## rhombohedral NiAgCu3 (R3m)
DFT (r2SCAN) results
magnetic moment: 0.1 μB/atom

## IrN2 (P21/c), (001) surface, 4.6 Å film
DFT-PBEsol results
remark: doubtful
surface energy: 0.7 J/m2

## K2HgTe2 (C2/m), (010) surface, 10.6 Å film
DFT (r2SCAN) results
surface energy: 0.1 J/m2

## (110) tetragonal Sc2PtSn surface (P4/mmm), t_film = 6.9 Å
DFT (r2SCAN) results
mean distance to the nearest neighbour: 2.854 Å
distance between the film's outermost nuclei: 4.880 Å
shortest distance between two atoms: 2.646 Å

## (10-10) trigonal Rb2AgCoCl6 surface (P-3m1), t_film = 17.8 Å
TM results
electron affinity: 3.8 eV

## BaGd2PdO5 (P4/mbm), (101) surface, 4.4 Å film
DFT-PBEsol results
largest spin moment on one atom: 6.835 μB

## (10-10) hexagonal Ba2Ag3In6 surface (P-62m), t_film = 7.4 Å
DFT-PBEsol results
work function: 3.1 eV

## (11-20) rhombohedral BaMgAuZn surface (R3m), t_film = 9.4 Å
hybrid DFT (HSE06) results
work function: 3.0 eV